Calculated properties

gas-phase reaction SiF3(NHiPr) → SiF3(NH2) + propene; PBE0-D3(BJ); imaginary frequency of the transition state (absolute value): 1726 1/cm; breaking C-H bond length in the transition state: 1.285 Å; breaking N-C bond length in the transition state: 2.214 Å; TS N-H bond distance (bond being made): 1.485 Å
gas-phase reaction Sn(nPr)Cl3 → SnHCl3 + propene; PBE0-D3(BJ); imaginary frequency of the transition state (absolute value): 888 1/cm; breaking C-H bond length in the transition state: 1.802 Å; breaking Sn-C bond length in the transition state: 2.234 Å; TS Sn-H bond distance (bond being made): 1.829 Å
gas-phase reaction Mo(NEt2)4 → Mo(NHEt)(NEt2)3 + C2H4; PBE0-D3(BJ); imaginary frequency of the transition state (absolute value): 591 1/cm; breaking C-H bond length in the transition state: 1.784 Å; breaking N-C bond length in the transition state: 1.542 Å; TS N-H bond distance (bond being made): 1.120 Å
the gas-phase reaction MoCp(allyl)(CO)2 + H2 → Mo(allyl)H(CO)2 + CpH; PBE0-D3(BJ); imaginary frequency of the transition state (absolute value): 849 1/cm; breaking H-H bond length in the transition state: 1.276 Å; breaking Mo-C bond length in the transition state: 2.785 Å; TS C-H bond distance (bond being made): 1.318 Å; TS Mo-H bond distance (bond being made): 1.782 Å
gas-phase reaction Cu(iPr-amd) → CuH + CH3CH(CH3)NC(CH3)NC(CH3)CH3, iPr-amd: N,N'-diisopropylacetamidinate; PBE0-D3(BJ); imaginary frequency of the transition state (magnitude): 750 1/cm; C-H bond length in the transition state (breaking bond): 1.65 Å; Cu-N bond length in the transition state (breaking bond): 2.603 Å; Cu···H distance in the TS geometry (bond making): 1.514 Å
gas-phase reaction ZrCl3(NEtMe) → ZrCl3(NHMe) + C2H4; PBE0-D3(BJ); imaginary frequency of the transition state (absolute value): 1728 1/cm; breaking C-H bond length in the transition state: 1.294 Å; breaking N-C bond length in the transition state: 2.265 Å; TS N-H bond distance (bond being made): 1.522 Å
gas-phase reaction SiH3(nPr) → SiH2 + C3H8; PBE0-D3(BJ); imaginary frequency of the transition state (absolute value): 1193 1/cm; breaking Si-H bond length in the transition state: 1.501 Å; breaking Si-C bond length in the transition state: 2.262 Å; TS C-H bond distance (bond being made): 1.551 Å
gas-phase reaction TeHF → Te + HF; PBE0-D3(BJ); imaginary frequency of the transition state (absolute value): 1419 1/cm; breaking Te-H bond length in the transition state: 1.768 Å; breaking Te-F bond length in the transition state: 2.196 Å; TS F-H bond distance (bond being made): 1.303 Å